According to HSE06, GaAl3P3Sb (Cm) has a volume of 22.5 Å³/atom.